First-principles data

* AgLa₅S₈ in I4̄, no. 82, +0.8% biaxial strain in the (100) plane: hybrid DFT (HSE06) (remark: doubtful) harmonic average of the effective mass of holes over crystal directions 1.097 m_e
* MoW₃S₈ in Imm2, no. 44, at 8 GPa: DFT (LDA) harmonic average of the effective mass of holes over crystal directions 0.469 m_e
* In₄TeS₃ in P2₁, no. 4: DFT (r2SCAN) harmonic average of the effective mass of holes over crystal directions 0.701 m_e, E − E(Pm ordering) 0.071 meV/atom
* tristrontium tungstate (Sr₃WO₆) in C2/m, no. 12, +2% biaxial strain in the (010) plane, other dimensions held: MVS harmonic average of the effective mass of holes over crystal directions 2.613 m_e
* carbon dioxide (CO₂) in Pbcn, no. 60, at 1 GPa: r²SCAN+D3(BJ) (remark: doubtful) harmonic average of the effective mass of holes over crystal directions 2.647 m_e
* ZnY2GeN4 in I-42m: N12 harmonic average of the effective mass of holes over crystal directions 1.666 m_e, arithmetic mean of the Voigt and Reuss shear moduli 35.12 GPa, E_Hill 96.41 GPa, elastic modulus C11 160.9 GPa, elastic modulus C12 107.7 GPa
* Cd2AlNS2 in Cmc21: DFT (PBEsol) (remark: doubtful) harmonic average of the effective mass of holes over crystal directions 0.728 m_e
* CdPb₃S₂Se₂ in R3m, no. 160, -2.25% biaxial strain in the (11-20) plane, other dimensions held: DFT (PBEsol) (remark: doubtful: the gap is so narrow that the bands may be inverted) harmonic average of the effective mass of holes over crystal directions 0.227 m_e